Calculated properties

Q: What does r²SCAN give for delta-gadolinium disilicate [Pnma]?
A: The crystallographic density D_x is 5.51 g cm⁻³, the signed distance to the hull of all other phases (positive above) is -22 meV atom⁻¹ and the E_coh per atom is 6.83 eV per atom.
Measurements on Gd2Si2O7 (phase not stated) find a density of 5.34 g/cm³.

Task: estimate the anisotropic Eliashberg theory in r2SCAN result for ZrPd2Cu [Pmmn] (spin-orbit: if heavy).
Answer: r2SCAN superconducting critical temperature from the anisotropic Eliashberg equations with any spin–orbit coupling (SOC) correction applied 0.0 K

Q: What does HSE06 give for langbeinite-type Rb2Ca2Be3F12?
A: The computed E_g is 9.17 eV.

Task: estimate the r²SCAN result for tetragonal Mg30CdZnO32 (magnesium cadmium zinc oxide) [P4/mmm].
Answer: G-modulus 127 GPa and modulus of elasticity 303 GPa

Task: estimate the r²SCAN result for monoclinic Sc5TeS5 [C2/m].
Answer: formation energy -1.95 eV per atom

Q: What does r²SCAN give for tetragonal intermetallic V3Zn2 [I4/mmm]?
A: The atomic volume is 13.7 Å^3/atom.

Task: estimate the perturbation theory (r2SCAN) result for RbLaSe4 [P4/nbm].
Answer: ε_∞ (AMSET input) 6.0

Task: estimate the r2SCAN+rVV10 result for Ag2HgGeTeS3 [Cm].
Answer: crystallographic density D_x 6.06 g cm⁻³, signed distance to the hull of all other phases (positive above) 41 meV atom⁻¹ and E_coh per atom 3.08 eV per atom